First-principles data

rhombohedral SnRh$_{8}$La$_{3}$ (space group R3m, no. 160) by r²SCAN → density of states at the Fermi energy 0.71 per eV per atom
orthorhombic Hg$_{2}$AgAsO$_{4}$ (space group Pbam, no. 55) by r²SCAN → E(VB) − E(VB−1) 0.40 eV
orthorhombic CuTl$_{2}$KCl$_{5}$ (space group Ibam, no. 72) by r2SCAN+rVV10 → formation energy per atom -1.3 eV/atom
monoclinic InSBr (space group P2$_{1}$/c, no. 14) by r2SCAN + spin-orbit coupling → magnitude of the valence-band spin splitting 0.00 meV, valence-band spin-splitting coefficient α 0.00 eV Å, spin splitting of the conduction band 0.00 meV, spin-splitting strength α in the conduction band 0.00 eV Å
hexagonal Cu$_{2}$Y$_{2}$GeSi (space group P-6m2, no. 187) by r²SCAN → elastic constant C$_{11}$ 215 GPa, elastic constant C$_{12}$ 57.6 GPa, elastic constant C$_{13}$ 65.7 GPa, elastic constant C$_{33}$ 115 GPa, elastic constant C$_{44}$ 60.3 GPa
LiGd(CN2)2 (space group P21/m) by r2SCAN shifted to the HSE06 gap → refractive index in the long-wavelength limit 2.05, ε$_{∞}$ 4.20, n(589 nm) 2.10, long-wavelength birefringence 0.457, birefringence at a wavelength of 589 nm 0.500, Abbe no. 27
Na3Sr3Bi2Sb (space group P-62m) by r2SCAN+rVV10 → formation energy per atom -1.0 eV/atom
orthorhombic GeRuSe (space group Pmn2$_{1}$, no. 31) by r²SCAN → closest Ge–Ru contact distance 2.42 Å, closest Ru–Se contact distance 2.43 Å
C4S3Cl4 (space group P-1) by r2SCAN+rVV10 → energy above hull (E$_{hull}$) 218 meV/atom, crystal binding energy relative to isolated atoms 4.08 eV/atom, crystallographic density D$_{x}$ 2.12 g/cm3
monoclinic Ga$_{2}$RuSc$_{2}$ (space group C2/m, no. 12) by r²SCAN → ħω_p 2.88 eV, rms Fermi velocity ⟨v_F²⟩^(1/2) 3.85 ×10⁵ m/s, product of resistivity and mean free path 26.5 ×10⁻¹⁶ Ω m², lowest plasma frequency ω$_{p}$ 1.40 eV, largest principal value of ω$_{p}$ 4.45 eV, electrical resistivity times electron mean free path (ρ·λ) for transport along the best axis 12.6 ×10⁻¹⁶ Ω m²
monoclinic C$_{7}$H$_{13}$BCl$_{3}$NTi (space group P2$_{1}$, no. 4) by r2SCAN+rVV10 → m* of holes at 8° from the a-axis 4.1 m0, hole mass 8° off the ab-plane normal 19 m0, hole effective mass along b 43 m0
Pb2YSbO6 (space group Fm-3m) by r²SCAN → calculated SOC-corrected minimum direct gap 2.55 eV
tetragonal SnV$_{2}$Nb (space group P4/mmm, no. 123) by r²SCAN → formation energy per atom -0.1 eV/atom
monoclinic MgSr$_{2}$Si$_{2}$O$_{7}$ (space group P2$_{1}$/c, no. 14) by r²SCAN → Si 3p electron count per atom (filled states) 0.9, barycentre of the filled part of the Si 3p band referenced to the valence band edge E$_{v}$ -3.50 eV, O 2p electron count per atom (filled states) 5.3, barycentre of the filled part of the O 2p band referenced to the valence band edge E$_{v}$ -1.94 eV
La3AcRu (space group C2/m) by r²SCAN → small-sphere absorption in water over the 400–700 nm range 18 μm²/μm³, small-sphere absorption in water over the 700–1350 nm range 4.9 μm²/μm³
Heusler AlCrFe$_{2}$ by r²SCAN → elastic constant C$_{11}$ 196 GPa, elastic constant C$_{12}$ 101 GPa, elastic constant C$_{44}$ 119 GPa
BaLaCuS3 (space group Pnma) by r2SCAN+rVV10 → conduction-band effective mass 0.69 m0
tetragonal Ga$_{2}$PtRu (space group P4/mmm, no. 123) by r²SCAN → hyperbolic bandwidth 0.00 eV, mean imaginary dielectric constant ε₂ due to interband transitions at wavelengths of 800 to 2500 nm 18
Pd5Zn2Si (space group Pbam) by r²SCAN → elastic constant C$_{44}$ 69.5 GPa, elastic constant C$_{55}$ 82.3 GPa, elastic constant C$_{66}$ 39.4 GPa
rhombohedral NiZnPb$_{2}$O$_{6}$ (space group R3, no. 146) by r2SCAN+U → magnetic moment per atom 0.0 μB per atom
orthorhombic Rb$_{2}$AsF$_{5}$ (space group Cmcm, no. 63) by r2SCAN + spin-orbit coupling → magnitude of the valence-band spin splitting 0.00 meV, valence-band spin-splitting coefficient α 0.00 eV Å, spin splitting of the conduction band 0.00 meV, spin-splitting strength α in the conduction band 0.00 eV Å
Ra3PbS4 (space group Pmmm) by r2SCAN + spin-orbit coupling → magnitude of the valence-band spin splitting 0.00 meV, valence-band spin-splitting coefficient α 0.00 eV Å, spin splitting of the conduction band 0.00 meV, spin-splitting strength α in the conduction band 0.00 eV Å
orthorhombic PdAgF$_{5}$ (space group Immm, no. 71) by r²SCAN → mean Bader atomic volume of silver 16.9 Å3, mean Bader atomic volume of palladium 11.3 Å3, mean Bader atomic volume of fluorine 15.0 Å3
YCrO4 (space group I41/a) by r2SCAN+U shifted to the HSE06 gap → refractive index perpendicular to the c axis at 589 nm 2.35, refractive index along the c axis at 589 nm 2.22